Calculated properties

Task: estimate the r²SCAN+rVV10 result for paired Ga-on-Te and Te-on-Ga antisites in Ga$_{2}$TeSe$_{2}$ (I4$_{1}$md) (charge: 0).
Answer: antisite pair formation energy (nearby sites) 4.27 eV

Q: What does r²SCAN+rVV10 give for the (100) surface of HfTeSe (C2/m) (ending in Te over Se)?
A: The WF is 4.97 eV.

Task: estimate the r²SCAN result for a randomly substituted solid solution of Cu$_{2}$SiSe$_{1.5}$S$_{1.5}$ (Cc).
Answer: avg. NN spacing (Cu–Se) 2.41 Å, avg. NN spacing (Cu–S) 2.29 Å, avg. NN spacing (Si–Se) 2.31 Å and avg. NN spacing (Si–S) 2.19 Å

Task: estimate the r²SCAN result for Ta$_{6}$SnSb (211) (Pm$\bar{3}$) (top layer 2 Ta, then Ta$_{2}$SnSb).
Answer: displacement of surface tantalum atoms away from the middle of the slab -0.28 Å

Q: What does r²SCAN give for the (010) surface of Eu2PdH4 (Pnma) (ending in H over Eu2PdH2, from the bulk band edges)?
A: The E$_{vac}$ − E$_{CBM}$ is 2.23 eV.

Q: What does r²SCAN give for a dilute La impurity in YMoC$_{2}$ (Pnma) (remark: it replaces Y; with a chemical potential of -1.24 eV for the replaced atom)?
A: The ΔH$_{sol}$ (elemental solute reference) is -0.04 eV.

Task: estimate the r²SCAN with HSE06 band edges result for C$_\text{O}$ in Bi$_{2}$WO$_{6}$ (Pca2$_{1}$) (on the 4a site, fractional coordinates 0.23, 0.27, 0.85).
Answer: 0–0 transition energy for hole capture starting from charge state +3 2.04 eV, Franck–Condon shift for hole capture at charge +3 0.47 eV, mean phonon energy E$_{ph}$ for capture of a hole by the +3 charge state 66 meV, classical energy barrier for hole capture by multiphonon emission at charge +3 1.30 eV, emission peak energy for radiative hole capture in charge state +3 1.57 eV and 300 K emission peak width (FWHM) for capture of a VBM hole by the +3 charge state 0.45 eV

Task: estimate the r²SCAN result for Ba$_{2}$NbF$_{8}$ (130) (Cm) (top layer F, then 2 F and, on the other side, top layer F, then F).
Answer: averaged surface energy E$_{surf}$ 0.38 J/m2, energy of occupied surface states above the valence band maximum 0.42 eV and azimuthally averaged mean surface stress (tensile > 0) 0.4 N/m